At the r2SCAN+rVV10 level, wurtzite MgO with 4 Be for Mg in 16 formula units (P1, one SQS, σ<sub>ij</sub> = 0) (remark: not checked against measurements; the wurtzite cell's phonons weren't tested) shows a mean magnesium–ligand distance of 1.957 Å, an effective coordination number of Mg of 4, a mean beryllium–ligand distance of 1.699 Å and an effective coordination number of Be of 3.9. According to r2SCAN+rVV10, a free-standing (100) film of 3 cation layers cut from body-centred tetragonal (P42/mnm) ZnO (5.5 x 5.5 x 3.3 Å reference cell for hkl, uncovered surfaces) (remark: not checked against measurements) has a cation layer 1 effective coordination number (layers numbered from the surface, mean of top and bottom) of 3.4 and a cation layer 2 effective coordination number (layers numbered from the surface, mean of top and bottom) of 3.9. According to r2SCAN ΔSCF on HSE06 geometries, a Zr atom (bonded to 6 O at 2.01 to 2.36 Å; 2.2 Å from the defect's centre; 3.7 Å into the orthorhombic Hf0.5Zr0.5O2 from the interface) at an O vacancy (charge 0; 1.8 Å into the orthorhombic Hf0.5Zr0.5O2 from the interface) in a stack of o-Hf<sub>0.5</sub>Zr<sub>0.5</sub>O<sub>2</sub>(100) on a-SiO<sub>2</sub> (remark: atoms' shifts narrowly missed their lab check; one small model of the interface; the alloy is an ordered stand-in) has an E<sub>B</sub>(Zr 3d, with defect) − E<sub>B</sub>(Zr 3d, same atom without defect) of -0.98 eV. At the HSE06 on r2SCAN geometries level, a Zn atom (neighbours O at 1.90, 1.92, 1.94 and 2.05 Å; nearest metal Zn at 3.01 Å; 5.85 Å from the defect) at interstitial H (charge 0; as H on metal; nearest metals Zn at 1.7 Å, In at 1.8 Å, Zn at 2.7 Å, Ga at 3.3 Å and In at 3.4 Å) in a-InGaZnO (In:Ga:Zn = 1:1:2) (remark: a learned potential made the glass; the structure isn't a minimum in HSE06; the isotropic part lacks core polarization; this form is never the stable one in HSE06) shows a ⁶⁷Zn isotropic hyperfine parameter A<sub>iso</sub> of -14.9 MHz, a smallest-magnitude ⁶⁷Zn A-tensor principal component of -10.7 MHz, a principal ⁶⁷Zn HFCC (middle in magnitude) of -15.8 MHz and a ⁶⁷Zn HFC tensor principal value of greatest magnitude of -18.0 MHz. According to PBEsol, V<sub>2</sub>B<sub>3</sub> in Cmcm (remark: not checked against measurements) has a ballistic conductance per unit area across the (001) plane of 0.887 ×10¹⁵ S/m², a ballistic conductance per unit area across the (100) plane of 0.739 ×10¹⁵ S/m², a ballistic conductance per unit area across the (010) plane of 0.615 ×10¹⁵ S/m², a ballistic conductance per unit area across the (110) plane of 0.736 ×10¹⁵ S/m², a ballistic conductance per unit area across the (101) plane of 0.779 ×10¹⁵ S/m² and a ballistic conductance per unit area across the (011) plane of 0.882 ×10¹⁵ S/m². According to TASK on r2SCAN+rVV10 geometries, a short-circuited thin-film capacitor of (001)-oriented P4mm PbTiO<sub>3</sub> contacted by the MoO<sub>2</sub> planes of two SrMoO<sub>3</sub>(001) electrodes (ferroelectric thickness 17 cation layers, PbO terminal planes, cubic perovskite SrMoO<sub>3</sub> contacts strained to match the film, ideally abrupt interfaces, one domain) (remark: the same calculation in HSE06 missed its lab check; sensitive to the k-mesh; carriers spilled into the film in r2SCAN+rVV10, so barriers and fields reflect a pinned band edge, not the interface) has a conduction-band offset from the electrode Fermi level (P away from the interface) of 0.40 eV, an E<sub>C</sub> − E<sub>F</sub> at the interface that the polarisation points towards of -0.59 eV, a hole barrier height for polarization directed away from the interface of 2.10 eV and a p-type SBH (polarization into the interface) of 3.09 eV. At the r2SCAN+rVV10 level, fluorinated bixbyite Y2O3(111), with 9.3 F per nm² (remark: one of several forms of this termination; this level lies at the slab's back; a thin slab's edges, which may be those of its other face) shows an E<sub>VBM</sub> vs. vacuum level of -5.61 eV and an E<sub>CBM</sub> − E<sub>vac</sub> of -2.03 eV. According to r2SCAN on r2SCAN+rVV10 geometries, Al_Hf at the 180° domain wall on (110) in polar orthorhombic Hf<sub>0.5</sub>Zr<sub>0.5</sub>O<sub>2</sub> (space group Pca2_1) (with the tetragonal pattern reversed and the polar layers in register, cations ordered in planes that alternate along c, charge -1, defect at (0, 0, 0) of the non-polar parent's cell, one defect per 74 Å² of wall, wall moving with oxygen crossing the cation plane) (remark: not checked against measurements; depends on the cell's width) has a ΔE‡ for motion of the undefected domain wall, same area of wall of 0.262 eV.